Formula; Space group; System; Theory; Result; lab value
GdCd2Sn intermetallic; #123; (113)-oriented surface; DFT-r2SCAN; work function 3.53 eV; -
ZrPd6Bi intermetallic; #123; -; DFT-r2SCAN; formation energy -0.53 eV/atom; -
Ta8Ag intermetallic; #139; -; DFT-r2SCAN; "density 16.00 g/cm³; cohesive energy 7.31 eV/atom; states at Fermi level 0.777 per eV per atom"; -
ScHI2; #194; -; rev-vdW-DF2; volume 23.5 Å³/atom; -
chalcopyrite CuGaSe2 (110); -; -; r2SCAN+rVV10; "semilocal electron affinity 4.48 eV; semilocal ionisation energy 5.08 eV"; CuGaSe2 (I-42d): electron affinity = 4 eV
CaCo3V4O12 (calcium cobalt vanadium oxide); #1; -; r2SCAN+U; volume 9.9 Å³/atom; -
Li3Rh2Ga intermetallic; #70; -; DFT-r2SCAN; "shear modulus 24 GPa; Young's modulus 66 GPa"; -
Cu2MgIn2S5; Cm; -; derived from HSE06, and from the study of doping limits (r2SCAN+rVV10, against HSE06's band edges); span between the two doping limits 0.76 eV; -
Y2Ni3IrGe4 (yttrium nickel iridium germanide); #99; -; DFT-r2SCAN; volume 16.4 Å³/atom; -
BaGa2Te2Se2 (011); #66; -; the study of adsorption in HSE06 (starting from r2SCAN+rVV10's structures); "adsorption energy of O by HSE06 1.27 eV; adsorption energy of S by HSE06 0.02 eV; adsorption energy of O less that of S by HSE06 1.25 eV"; -
Ag16Cd7TcSi8O32; #1; -; DFT-r2SCAN; "shear modulus 15 GPa; Young's modulus 42 GPa"; -
NaNiIO6; P312; -; r2SCAN+U+rVV10, without spin-orbit coupling, over all directions; mean electron effective mass 4.26 m_e; -
Ni2VTe3 (nickel vanadium telluride); #11; -; r2SCAN+rVV10; energy of the cheapest swap of two unlike atoms 1.01 eV; -
BiIn7Si8O28; #5; -; r2SCANh; formation energy -2.50 eV/atom; -
Ag2Zn(SCN)4; C2/c; -; r2SCAN+rVV10; "elongation of the equilibrium shape 1.223; flatness of the equilibrium shape 1.51; share of the equilibrium shape on its main form of face 46 %; mean surface energy of the equilibrium shape 0.26 J/m²; formation energy of a 5 nm particle 0.145 eV per atom"; -
Ta2W2O11 (tantalum tungsten oxide); #166; -; r2SCAN+rVV10; "density 6.53 g/cm³; energy above competing phases 60 meV/atom; cohesive energy 6.93 eV/atom"; -
SrInGeH; #156; -; r2SCAN+rVV10; net magnetic moment 0.00 μB/atom; -
InSbSe; #55; -; DFT-HSE06; calculated band gap 1.09 eV; -
Ca2CdP2; Cmc21; -; HSE06+D3; formation energy -1.07 eV/atom; -
Pd5B (palladium boride); #14; (010)-oriented surface; the study of adsorption in the RPA (on RPBE's orbitals and structures); energy of CO on one atom less that at its best other site, in the RPA 0.20 eV; -
HgZn2Te3 (mercury zinc telluride); #44; -; r2SCAN+rVV10; "density 6.55 g/cm³; energy above competing phases 5 meV/atom; cohesive energy 2.32 eV/atom"; -
Rb4ThO4 (rubidium thorium oxide); #12; -; DFT-r2SCAN; net magnetic moment 0.00 μB/atom; -
LaPS; Pnma; -; DD-r2SCANH with spin-orbit coupling; excess of the least direct gap over the band gap by DD-r2SCANH 0.40 eV; -
Pd3CuGa intermetallic; #63; -; DFT-r2SCAN; formation energy -0.45 eV/atom; -